First-principles data

tetragonal Li2CaSiSe4 (I-4, tetragonal) was studied in PET-MAD-S 1.6 (machine-learned potential), where its second-order elastic constant C44 equals 11.67 GPa, its Voigt-Reuss-Hill Poisson ratio ν_VRH equals 0.358, its polycrystalline longitudinal elastic wave velocity vl equals 3.743 km s⁻¹, its vt (polycrystal) equals 1.761 km s⁻¹ and its Debye temperature ΘD from the average sound velocity equals 199.2 K.
cubic ordered Mg0.5Cd0.5Cu (Fm-3m, cubic) was studied in DFT (PBEsol), where its second-order elastic constant C44 equals 73.21 GPa and its Voigt-Reuss-Hill Poisson ratio ν_VRH equals 0.338.
Within MACE-MPA-0 (machine-learned potential), BeCdGe2P4 (I-4) is found to have a second-order elastic constant C44 of 35.69 GPa, a Voigt-Reuss-Hill Poisson ratio ν_VRH of 0.320, a polycrystalline longitudinal elastic wave velocity vl of 5.107 km s⁻¹, a vt (polycrystal) of 2.628 km s⁻¹ and a Debye temperature ΘD from the average sound velocity of 321.1 K.
rhombohedral Ba2CuO2F (R-3m, rhombohedral) was studied in SevenNet-l3i5 (machine-learned potential), where its second-order elastic constant C44 equals 12.02 GPa, its Voigt-Reuss-Hill Poisson ratio ν_VRH equals 0.373, its polycrystalline longitudinal elastic wave velocity vl equals 3.434 km s⁻¹, its vt (polycrystal) equals 1.546 km s⁻¹ and its Debye temperature ΘD from the average sound velocity equals 183.4 K.
Within PET-OMAD-S (machine-learned potential), tetragonal Y4CS3 (I4/mmm, tetragonal) is found to have a second-order elastic constant C44 of 40.00 GPa, a Voigt-Reuss-Hill Poisson ratio ν_VRH of 0.237, a polycrystalline longitudinal elastic wave velocity vl of 5.932 km s⁻¹, a vt (polycrystal) of 3.485 km s⁻¹ and a Debye temperature ΘD from the average sound velocity of 427.8 K.
tetragonal Ir2ZnGa (P4/mmm, tetragonal) was studied in SevenNet-0 (machine-learned potential), where its second-order elastic constant C44 equals 57.00 GPa, its Voigt-Reuss-Hill Poisson ratio ν_VRH equals 0.421, its polycrystalline longitudinal elastic wave velocity vl equals 4.245 km s⁻¹, its vt (polycrystal) equals 1.568 km s⁻¹ and its Debye temperature ΘD from the average sound velocity equals 218.8 K.
Within DFT (PBEsol), trigonal SnGeSi4 (P3m1, trigonal) is found to have a second-order elastic constant C44 of 44.76 GPa, a Voigt-Reuss-Hill Poisson ratio ν_VRH of 0.230, an empirically estimated Vickers hardness of 7.576 GPa, a polycrystalline longitudinal elastic wave velocity vl of 6.208 km s⁻¹, a vt (polycrystal) of 3.676 km s⁻¹ and a Debye temperature ΘD from the average sound velocity of 428.5 K.
Within DFT (PBEsol), hexagonal Ti6AgTe2 (P-62m, hexagonal) is found to have a second-order elastic constant C44 of 51.82 GPa, a Voigt-Reuss-Hill Poisson ratio ν_VRH of 0.331, a polycrystalline longitudinal elastic wave velocity vl of 5.323 km s⁻¹, a vt (polycrystal) of 2.674 km s⁻¹ and a Debye temperature ΘD from the average sound velocity of 341.5 K.